Calculated properties

* TiSi (titanium monosilicide) (No. 62), interstitial argon atom, in a 1 bar argon atmosphere, barring compound formation: r²SCAN+rVV10 on rescaled r²SCAN geometries (remark: not checked against measurements; the small cell strains the interstitial, raising its energy) base-10 logarithm of the solid solubility of argon at 100 °C in atoms per matrix atom -145.9, base-10 logarithm of the solid solubility of argon at 400 °C in atoms per matrix atom -84.2, base-10 logarithm of the solid solubility of argon at 800 °C in atoms per matrix atom -55.5